According to DFT-PBEsol, rock-salt ScSb in Fm-3m (at 3 GPa) has an electron-phonon coupling constant λ of 0.116 and an electrons' mean free path at 300 K of 26.65 nm.
At the DFT-r2SCAN level, B2 ScAg (at 5 GPa) shows an electron-phonon coupling constant λ of 0.364 and an electrons' mean free path at 300 K of 5.661 nm.
At the DFT-r2SCAN level, fluorite-type copper dialuminide in Fm3̄m shows an electron-phonon coupling constant λ of 0.268 and an electrons' mean free path at 300 K of 24.10 nm.
According to DFT-PBEsol, PtCu3 in Pm-3m (at 9 GPa) (remark: doubtful) has an electron-phonon coupling constant λ of 0.115 and an electrons' mean free path at 300 K of 30.55 nm.
According to DFT-PBEsol, Be in P63/mmc (remark: doubtful) has an electron-phonon coupling constant λ of 0.170. As measured, it has an electron–phonon coupling constant of 0.23 (by McMillan's formula).
At the DFT-r2SCAN level, rock-salt hafnium mononitride in Fm3̄m shows an electron-phonon coupling constant λ of 0.969 and an electrons' mean free path at 300 K of 4.324 nm.
At the DFT-PBEsol level, cubic Laves phase LaMg₂ shows an electron-phonon coupling constant λ of 0.705 and an electrons' mean free path at 300 K of 2.731 nm.
At the DFT-PBEsol level, rutile-type ruthenium oxide (+1% uniaxial strain along [110]) shows an electron-phonon coupling constant λ of 1.228 and an electrons' mean free path at 300 K of 4.205 nm.
At the DFT-r2SCAN level, gold (Au) shows an electron-phonon coupling constant λ of 0.207 and an electrons' mean free path at 300 K of 30.57 nm. In experiments on it, the electron–phonon coupling constant is 0.13 (femtosecond pump-probe reflectivity).
According to DFT-PBEsol, L12 ScAl3 in Pm-3m (-4.5% biaxial strain in the (110) plane, other dimensions held) has an electron-phonon coupling constant λ of 0.168 and an electrons' mean free path at 300 K of 27.54 nm.
At the DFT-r2SCAN level, bcc elemental sodium shows an electron-phonon coupling constant λ of 0.162 and an electrons' mean free path at 300 K of 47.66 nm. Measurements on it find an electron–phonon coupling constant of 0.16 (recommended thermodynamic lambda).
According to DFT-r2SCAN, fluorite-type LaH2 in Fm-3m (at 10 GPa) has an electron-phonon coupling constant λ of 0.243 and an electrons' mean free path at 300 K of 9.586 nm.
According to DFT-PBEsol, aluminium (Al) (+1% biaxial strain in the (110) plane) (remark: doubtful: the k-mesh, or the interpolation on it, may be too coarse) has an electron-phonon coupling constant λ of 0.427 and an electrons' mean free path at 300 K of 21.92 nm. Measurements on unstrained Al (Fm-3m) find an electron–phonon coupling constant of 0.38 (by McMillan's formula).
According to DFT-PBEsol, D022 tantalum trialuminide (-1.2% biaxial strain in the (110) plane) (remark: doubtful) has an electron-phonon coupling constant λ of 0.114 and an electrons' mean free path at 300 K of 33.10 nm.
According to DFT-PBEsol, TaN in P-62m (+4.5% shear strain between [11-20] and [1-100]) has an electron-phonon coupling constant λ of 0.117 and an electrons' mean free path at 300 K of 31.28 nm.
At the DFT-r2SCAN level, Mo in Im-3m (+0.75% shear strain between [110] and [001]) shows an electron-phonon coupling constant λ of 0.421 and an electrons' mean free path at 300 K of 13.24 nm. Experimentally, unstrained Mo (bcc, Im-3m) has an electron–phonon coupling constant of 0.41 (by McMillan's formula, from McMillan equation with mu* = 0.13).